First-principles data

Task: estimate the PET-OMat-S (machine-learned potential) result for a (0 0 1)-oriented surface of CaNiGa4 [Pmma, #51] (13.6 Å thick film).
Answer: γ_surf 0.59 J/m^2

Q: What does HSEsol give for SrMg2Au4Al [R-3m, #166]?
A: The calculated band-gap energy is 0.00 eV.

Task: estimate the PBEsol result for a neutral cobalt vacancy (site 3 of 3) in TaMoCo5Al [Amm2, #38] (supercell of 32 atoms).
Answer: electronic DOS in a window of about ±0.4 eV centered on the Fermi energy 0.834 states/eV per atom

Q: What does PBE0-1/3 give for SrZrAs2O8 [C2/m, #12]?
A: The K0 is 56 GPa.

Q: What does PBEsol give for rubidium on the barium site (site 2 of 2) in Ba2Bi2O7 [Imma, #74] (1-in-8 replacement)?
A: The electronic DOS in a window of about ±0.4 eV centered on the Fermi energy is 0.434 states/eV per atom.

Q: What does r2SCAN give for a neutral Xe interstitial in Sr2CaIr [Pnma] (32-atom cell)?
A: The electronic DOS in a window of about ±0.4 eV centered on the Fermi energy is 0.528 states/eV per atom.

Task: estimate the PBEsol result for Li2MgZrSeS3 [Pm].
Answer: crystal density 3.512 g/cm^3, average nearest-neighbor distance ⟨dNN⟩ 2.559 angstrom, unit-cell parameter a 6.386 angstrom, lattice parameter b 3.712 angstrom, unit-cell parameter c 6.430 angstrom and interaxial angle β in the conventional cell 109.1 deg

Q: What does PBEsol+SOC give for Fe3PbGe2 [P6/mmm, #191]?
A: The electronic DOS in a window of about ±0.4 eV centered on the Fermi energy is 1.071 states/eV per atom, the highest spin magnetic moment among all atomic sites is 1.231 μB and the highest atom-resolved orbital moment mL in absolute value is 0.042 μB.

Q: What does optPBE-vdW give for MnCu4In [P63mc, #186] (remark: doubtful: it includes the strain energy of another functional's geometry)?
A: The ΔHf is 0.10 eV per atom.

Task: estimate the PBEsol result for germanium on the boron site (next to 1 F and 3 O) in BiB2O4F [P32, #145] (1-in-6 replacement) (remark: doubtful: the cell isn't fully relaxed).
Answer: substitution energy 4.40 eV

Q: What does evGW@r2SCAN give for bismuth on the indium site (site 1 of 2) in cubic In2O3 (1-in-16 replacement)?
A: The calculated widest gap in the density of states around EF is 2.569 eV and the calculated HOMO-LUMO energy gap ΔEHL is 2.569 eV.
In experiments on undoped In2O3 (bixbyite, Ia-3), the optical gap is 3.71 eV.

Task: estimate the r2SCAN result for a neutral selenium vacancy (site 3 of 3) in Sc6SnSe5 [C2/m, #12] (supercell of 36 atoms).
Answer: mean outward NN displacement Δr around the defect 0.039 angstrom and greatest distance moved by any host atom 0.070 angstrom

Q: What does mBEEF give for LaAgSeTe [P21/c]?
A: The calculated widest gap in the density of states around EF is 1.035 eV and the calculated HOMO-LUMO energy gap ΔEHL is 1.035 eV.

Task: estimate the r2SCAN result for lead on the tin site (site 1 of 3) in Sn5HgSe6 [C2/m, #12] (1-in-15 replacement).
Answer: unit-cell parameter a 7.313 angstrom, lattice parameter b 12.68 angstrom, unit-cell parameter c 7.344 angstrom, average distance from the impurity site to the 6 nearest atoms 3.045 angstrom and ΔV/V (per-atom volumes) 0.447 %

Q: What does r2SCAN+SOC give for the (110) surface of LaPtAs [I41md] (5.9 Å film)?
A: The calculated minimum vertical band gap is 0.365 eV.

Q: What does r2SCAN give for a (0 1 0)-oriented surface of Cd2HgTe3 [Cc, #9] (20.7 Å thick film)?
A: The γ_surf is 0.21 J/m^2.